DFT results

optB88-vdW predicts that B6P (space group R-3m, No. 166) has a volume of 8.7 Å3/atom.
GGA-PBEsol predicts that PdCo3 (space group P63/mmc, No. 194) (↑↑ spin arrangement) has a volume of 11.6 Å3/atom.
r²SCAN gives Mg2Au2Ga (space group Immm, No. 71) (+1% (010) biaxial strain) a volume of 18.9 Å3/atom.
GGA-PBEsol gives Pb2MgSnS4 (space group Pmm2, No. 25) a volume of 23.2 Å3/atom.
r²SCAN predicts that Ti2Co4CuNi (space group P4/mmm, No. 123) (under an applied pressure of 10 GPa) (remark: doubtful) has a volume of 11.1 Å3/atom.
r²SCAN gives Ta5Mo2 (space group C2/m, No. 12) a volume of 17.3 Å3/atom.
r²SCAN gives GeSiO4 (space group Fdd2, No. 43) (under uniaxial strain of -1.5% in the [001] direction) a volume of 15.0 Å3/atom.
SevenNet-l3i5 (machine-learned potential) gives CaTiP2O8 (space group C2/m) (+2.4% biaxial strain in the (100) plane) a volume of 13.2 Å3/atom.